tetragonal LaMgPt in P4/nmm, no. 129 was studied in DFT (PBEsol), where its E_f equals -0.81 eV/atom.